Calculated properties

formula; case; functional; minimum bond length from adsorbed-species nitrogen to surface aluminum [angstrom]; minimum bond length from adsorbed-species nitrogen to surface nickel [angstrom]; minimum bond length from adsorbed-species carbon to surface nickel [angstrom]; longest C-N bond length in the adsorbate [angstrom]; carbon–carbon bond length in the adsorbate [angstrom]
HMe-amd adsorbed on Al/Ni-terminated NiAl(110); HMe-amd: N,N'-dimethylacetamidine; rev-vdW-DF2; 1.93; 2.09; 2.02; 1.54; 1.53